Within vdW-DF-cx, BN (Fmm2) (uniaxially strained by +2% along [010]) is found to have a strain-induced change in total energy of 0.593 meV per atom and a tension-positive uniaxial stress of 0.942 GPa. Within PBE, In5SbAs4 (Cm) is found to have a ⟨dNN⟩ (Sb site, 4-fold coordination) of 2.834 angstrom. InGaAsSb (Pmm2) (-1.5% equibiaxial strain in (001)) was studied in PBEsol, where its unit-cell parameter a equals 4.222 angstrom, its cell length b equals 4.262 angstrom, its c-axis lattice parameter equals 6.215 angstrom, its theoretical density equals 5.660 g/cm³, its mean distance to the closest neighbouring atom equals 2.567 angstrom and its shortest bond length from As to its first coordination sphere equals 2.506 angstrom. SrBa2F6 (P-3m1) (+3.38% shear strain between [0001] and [11-20]) was studied in r²SCAN (remark: doubtful: it includes the strain energy of another functional's geometry), where its strain-induced change in total energy equals 1.916 meV per atom. SnGeSi4As8 (Pm) was studied in PET-OMAD-S (machine-learned potential), where its cell volume per atom equals 24.3 Å3/atom. Within HSE06@PBE, In2SeS (Pmn21) (at 2 GPa) is found to have a calculated band gap of 1.11 eV. Within PBEsol, cubic HfO2 (Fm-3m) (at 6 GPa) is found to have an electron effective mass m* of 0.80 m₀. Ni6SbSe2 (I4mm) (on the lattice of Ni6SbTe2) was studied in PBE, where its mean density of states in a window of roughly ±0.2 eV centred on EF equals 1.006 states/eV per atom.